{"formula": "La2Zn2I", "sg": "P-6m2, no. 187", "xc": "DFT-r2SCAN", "E_f [eV per atom]": -0.84}
{"formula": "BaNi3", "sg": "R-3m, no. 166", "xc": "DFT-PBEsol", "lowest optical-branch frequency at the BZ center (negative for an imaginary mode) [cm-1]": 48.08}